Simulation summary

Task: estimate the HSEsol result for the (100) facet of MgNb₂Ir₂ [P4/mbm] (3.8 Å film) (remark: doubtful: it includes the strain energy of another functional's geometry).
Answer: E_surf 2.61 J/m^2

Task: estimate the PBEsol result for the (101̄1) facet of Rh₂AgSn₄ [R3̄m] (7.3 Å film).
Answer: E_surf 0.90 J/m^2

Q: What does r2SCAN give for the (010) facet of Sr₂PtZn [Amm2] (6.7 Å film)?
A: The E_surf is 0.72 J/m^2.

Q: What does HSE06 give for the (010) surface of GeS2 [Fdd2] (15.0 Å film)?
A: The E_surf is 0.26 J/m^2.

Q: What does r2SCAN+D4 give for the (010) facet of Al₂Cu [P2₁/m] (7.0 Å film)?
A: The E_surf is 1.28 J/m^2.

Task: estimate the r2SCAN result for the (100) surface of Ti2NiZn5 [I4/mmm] (7.7 Å film) (remark: doubtful).
Answer: E_surf 1.49 J/m^2

Task: estimate the rMS-RPBEl result for the (010) facet of Ga₂Al₂AsSb₃ [Cm] (4.3 Å film) (remark: doubtful: it includes the strain energy of another functional's geometry).
Answer: E_surf 0.41 J/m^2

Task: estimate the r2SCAN result for the (110) facet of TiFe₂Ga [Fm3̄m] (4.1 Å film).
Answer: E_surf 1.72 J/m^2

Q: What does PBEsol give for the (110) surface of MnFe2Ni3 [Amm2] (7.4 Å film)?
A: The E_surf is 2.71 J/m^2.

Q: What does MACE-MPA-0 (machine-learned potential) give for the (101̄0) facet of MoCo₂ [P6₃/mmc] (12.0 Å film)?
A: The E_surf is 2.56 J/m^2.

Task: estimate the r2SCAN result for the (100) facet of SrRuPF [P4/nmm] (8.0 Å film).
Answer: E_surf 1.33 J/m^2

Q: What does EAM (force field) give for the (100) facet of Cu₇Al₃ [C2/m] (6.4 Å film)?
A: The E_surf is 1.45 J/m^2.

Task: estimate the N12-SX result for the (100) facet of BeAg₂SnSe₄ [I4̄] (8.8 Å film) (remark: doubtful: it includes the strain energy of another functional's geometry).
Answer: E_surf 0.54 J/m^2

Task: estimate the HSE12s+SOC result for the (001) facet of MgZrSb [I4/mmm] (14.7 Å film) (remark: doubtful: it includes the strain energy of another functional's geometry).
Answer: E_surf 0.55 J/m^2

Task: estimate the PET-MAD-S 1.6 (machine-learned potential) result for the (112̄0) facet of InGaF₆ [R3̄] (5.2 Å film).
Answer: E_surf 0.83 J/m^2

Task: estimate the HISS+SOC result for the (010) facet of PdAu₄Al [Amm2] (4.0 Å film) (remark: doubtful: it includes the strain energy of another functional's geometry).
Answer: E_surf 1.21 J/m^2

Task: estimate the HISS result for the (001) facet of Cu₂HfSSe₂ [C2/m] (13.3 Å film) (remark: doubtful: it includes the strain energy of another functional's geometry).
Answer: E_surf 0.31 J/m^2

Task: estimate the HSE06 result for the (001) facet of NbRh [Pmma] (9.6 Å film) (remark: doubtful: it includes the strain energy of another functional's geometry).
Answer: E_surf 2.48 J/m^2

Q: What does PBEsol give for the (001) facet of HfNb₂Sb [Cmcm] (3.6 Å film)?
A: The E_surf is 2.04 J/m^2.

Q: What does r2SCAN+SOC give for the (112̄0) facet of Nb₄B₂SnAs [P6̄m2] (5.0 Å film) (remark: doubtful: it includes the strain energy of another functional's geometry)?
A: The E_surf is 2.49 J/m^2.

Q: What does r2SCAN give for the (110) facet of CdPo [F4̄3m] (11.8 Å film)?
A: The E_surf is 0.21 J/m^2.

Q: What does r2SCAN+rVV10 give for the (010) facet of Sc₂FeC₂ [C2/m] (9.2 Å film) (remark: doubtful: it includes the strain energy of another functional's geometry)?
A: The E_surf is 1.62 J/m^2.

Task: estimate the optB88-vdW result for the (10-10) surface of Mg6RhBi2 [P-62m] (14.0 Å film) (remark: doubtful: it includes the strain energy of another functional's geometry).
Answer: E_surf 0.56 J/m^2

Q: What does PBEsol give for the (001) facet of LaCoO₃ [Pnma] (5.4 Å film)?
A: The E_surf is 1.20 J/m^2.